DFT results

Within PBE0-D3(BJ)/SMD//B3LYP-D4, the cleavage of the Si–Ge bond by HF in water for the Si(OH)3-GeH3 cluster model of SiGe (microsolvated by 3 extra waters, 1 mol/L etchant, associative route) (remark: this method missed its lab check; in ωB97M-V/SMD it lies below a neighboring minimum, so is no barrier from that side) is found to have a Gibbs free energy of TS3 (H transfer) relative to the separated reactants at 25 °C of 27.0 kJ/mol.
Si-Si bond cleavage in Si(SiH3)2(OH)-SiH3 (a cluster model of silicon) by HF2⁻ in aqueous solution (1 further explicit water, etchant at 1 mol/L, associative path) was studied in DLPNO-CCSD(T)/CBS//B3LYP-D4 plus ωB97M-V/SMD solvation (remark: this method missed its lab check; in ωB97M-V/SMD it lies below a neighboring minimum, so is no barrier from that side; with so few waters the separated reactants lie too high, so the etchant seems too reactive), where its Gibbs free energy of TS3 (H transfer) relative to the separated reactants at 25 °C equals 65.4 kJ/mol.
the cleavage of the In–Sb bond by HCl in water for the In(OH)2(H2O)-SbH2 cluster model of InSb (microsolvated by 3 additional H2O, c(preassociated etchant) = 1 mol/L, entering ligand first adds to the metal center) was studied in ωB97M-V/SMD//B3LYP-D4 (remark: this method missed its lab check; the vibrations don't confirm a saddle; includes the metal's uptake of water; the metal may hold too few waters), where its G_rel of the 3rd TS (In-Sb bond-breaking step, T = 25 °C, zero at isolated reactants) equals 8.3 kJ/mol.
the aqueous cleavage of the Si-N bond of Si(NH2)(OH)2-NHSiH3 (a cluster model of silicon nitride) by water (3 further explicit waters, in pure water, associative path) was studied in LC-ωPBE-D3(BJ)/SMD//B3LYP-D4 (remark: this method missed its lab check; in ωB97M-V/SMD it lies below a neighboring minimum, so is no barrier from that side), where its Gibbs free energy of TS3 (H transfer) relative to the separated reactants at 25 °C equals 23.9 kJ/mol and its ΔG‡ of TS4 (Si–N bond scission) measured from the separated reactants at 25 °C equals 16.1 kJ/mol.
Within r²SCAN-D4/SMD//B3LYP-D4, aqueous Si-O scission with HF2⁻ as the etching species (Si(OH)F2-OSiH3 cluster for SiO2) (microsolvated by 4 extra waters, 1 mol/L etchant, associative route) (remark: this method missed its lab check; in ωB97M-V/SMD it lies below a neighboring minimum, so is no barrier from that side) is found to have a Gibbs free energy of TS3 (H transfer) relative to the separated reactants at 25 °C of -14.7 kJ/mol.
the cleavage of the Ga–As bond by H3PO4 in water for the Ga(OH)2(H2O)-AsH2 cluster model of GaAs (1 further explicit water, etchant at 1 mol/L, a path on which the metal first binds the new group) was studied in r²SCAN-D4/SMD//B3LYP-D4 (remark: this method missed its lab check; in ωB97M-V/SMD it lies below a neighboring minimum, so is no barrier from that side; includes the metal's uptake of water; the metal may hold too few waters), where its G_rel of the 3rd TS (Ga-As bond-breaking step, T = 25 °C, zero at isolated reactants) equals -21.2 kJ/mol.
the attack of NH3(aq) that breaks the Si–N bond of Si(NH2)2(OH)-NHSiH3 (a cluster representing silicon nitride) (microsolvated by 3 extra waters, 1 mol/L etchant, associative route) was studied in LC-ωPBE-D3(BJ)/SMD//B3LYP-D4 (remark: this method missed its lab check; in ωB97M-V/SMD it lies below a neighboring minimum, so is no barrier from that side), where its Gibbs free energy of TS3 (H transfer) relative to the separated reactants at 25 °C equals 79.6 kJ/mol.
Si–O bond cleavage in SiF3-OSi(OH)3 (SiO2 cluster model) by HF with H3PO4 in aqueous solution (reactants plus 3 explicit H2O, preformed etchant complex conc. 1 M, associative mechanism) was studied in ωB97M-V/C-PCM//B3LYP-D4 (remark: this method missed its lab check; in ωB97M-V/SMD it lies below a neighboring minimum, so is no barrier from that side), where its Gibbs free energy of TS3 (H transfer) relative to the separated reactants at 25 °C equals 28.4 kJ/mol and its Gibbs free energy of the fourth transition state (H transfer) relative to the separated reactants at 25 °C equals 34.4 kJ/mol.
Within DLPNO-CCSD(T)/CBS//B3LYP-D4 plus ωB97M-V/SMD solvation, the aqueous cleavage of the Si-H bond of Si(OSiH3)(SiH3)(OH)-H (a cluster model of silicon with oxygen) by OH⁻ (microsolvated by 3 extra waters, 1 mol/L etchant, associative route) (remark: this method missed its lab check; in ωB97M-V/SMD it lies below a neighboring minimum, so is no barrier from that side) is found to have a Gibbs free energy of TS3 (H transfer) relative to the separated reactants at 25 °C of 16.7 kJ/mol.
the aqueous cleavage of the Si-N bond of Si(NH2)(OH)2-N(SiH3)2 (a cluster model of silicon nitride) by HF2⁻ (3 further explicit waters, etchant at 1 mol/L, associative path) was studied in LC-ωPBE-D3(BJ)/SMD//B3LYP-D4 (remark: this method missed its lab check; in ωB97M-V/SMD it lies below a neighboring minimum, so is no barrier from that side), where its Gibbs free energy of TS3 (H transfer) relative to the separated reactants at 25 °C equals 34.2 kJ/mol.
Within ωB97M-V/SMD//B3LYP-D4, the aqueous cleavage of the Si-Si bond of Si(OH)-Si at a corner of a ten-atom cage cut from silicon and capped with H, as on a (111) face (a cluster model of silicon) by water (3 additional explicit water molecules, pure water, associative mechanism) (remark: this method missed its lab check; in ωB97M-V/SMD it lies below a neighboring minimum, so is no barrier from that side) is found to have a G(TS3, 2 H transfers) − ΣG(isolated reactants) at 25 °C of 101.0 kJ/mol.
the aqueous cleavage of the Si-O bond of SiF-O at a corner of the cage Si4O6, whose other corners bear H (a cluster model of SiO2) by water (3 additional explicit water molecules, pure water, associative mechanism) was studied in LC-ωPBE-D3(BJ)/SMD//B3LYP-D4 (remark: this method missed its lab check; in ωB97M-V/SMD it lies below a neighboring minimum, so is no barrier from that side), where its G_rel of the 3rd TS (Si–O bond scission with H transfer, T = 25 °C, zero at isolated reactants) equals 12.7 kJ/mol.
Within LC-ωPBE-D3(BJ)/SMD//B3LYP-D4, the aqueous cleavage of the Si-O bond of Si(OH)3-OH by HF with HCl (reactants plus 3 explicit H2O, preformed etchant complex conc. 1 M, associative mechanism) (remark: this method missed its lab check) is found to have a G_rel of the 3rd TS (Si-O bond-breaking step, T = 25 °C, zero at isolated reactants) of 22.5 kJ/mol and a free energy of the product complex with respect to the isolated reactants at 25 °C of -8.2 kJ/mol.
the aqueous cleavage of the Si-O bond of SiF3-OB(OH)2 (a cluster model of borosilicate glass) by HF (3 further explicit waters, etchant at 1 mol/L, associative path) was studied in DLPNO-CCSD(T)/CBS//B3LYP-D4 plus ωB97M-V/SMD solvation (remark: this method missed its lab check; in ωB97M-V/SMD it lies below a neighboring minimum, so is no barrier from that side), where its Gibbs free energy of TS3 (H transfer) relative to the separated reactants at 25 °C equals 11.6 kJ/mol.
Within DLPNO-CCSD(T)/CBS//B3LYP-D4 plus ωB97M-V/SMD solvation, H3O⁺-assisted cleavage of the Si–O bond by HF in water for the Si(OSiH3)2F-OSiH3 cluster model of SiO2 (reactants plus 3 explicit H2O, preformed etchant complex conc. 1 M, associative mechanism) (remark: this method missed its lab check; in ωB97M-V/SMD it lies below a neighboring minimum, so is no barrier from that side) is found to have a G_rel of the 3rd TS (Si-O bond-breaking step, T = 25 °C, zero at isolated reactants) of 51.4 kJ/mol.
Within ωB97M-V/SMD//B3LYP-D4, aqueous Y-O scission with HF2⁻ as the etching species (Y(OH)F(H2O)-OY(OH)2(H2O) cluster for Y2O3) (3 added explicit waters, c(etchant) = 1 mol/L, via initial addition of the new group to the metal) (remark: this method missed its lab check; no saddle was found, so a constrained structure stands in for it; includes the metal's uptake of water; the metal may hold too few waters; forms with a further bridge, which can be much lower, were left out) is found to have a G_rel of the 3rd TS (Y-O bond-breaking step, T = 25 °C, zero at isolated reactants) of -86.8 kJ/mol.